Calculated properties

r2SCAN run on Sc4GaO [Cmcm, orthorhombic] finished: interband ε2 (3 eV) = 11, interband ε2 (5 eV) = 8.6
r2SCAN+rVV10 run on LiTl3Np2Te6 [C2/m, monoclinic] finished: electron density of states mass = 13 m_e, effective density of conduction states at 300 K = 1.1e+21 per cm³, distance to the next conduction band of its spin = 0.00 eV, hole mass = 1.0 m_e, hole density of states mass = 1.4 m_e, effective density of valence states at 300 K = 4e+19 per cm³
r2SCAN run on HfMnRu2 [P4/mmm, tetragonal] finished: site moments (Hf) = -0.05 μB, site moments (Mn) = 3.69 μB, site moments (Ru) = -0.07 μB
r2SCAN run on Sr3CuAg2 [Pnma] finished: nearest neighbours (Cu–Ag) = 2.68 Å, nearest neighbours (Sr–Cu) = 3.18 Å